DFT results

Sc2CoAl8 (P4/mmm) by r2SCAN → N(E) within ~0.4 eV of EF 0.306 states/eV per atom
Ta5W (Cmmm) by HSE06 → N(E) within ~0.4 eV of EF 0.887 states/eV per atom
Ti3TaAl2C2 (P3m1), silver-on-titanium substitution (Ag_Ti) (site 2 of 3), 1 in every 12 substituted by HSE06 → N(E) within ~0.4 eV of EF 0.375 states/eV per atom
PbOsO3 (I41/amd), neutral Pb vacancy, 40-atom cell by BEEF-vdW → N(E) within ~0.4 eV of EF 0.580 states/eV per atom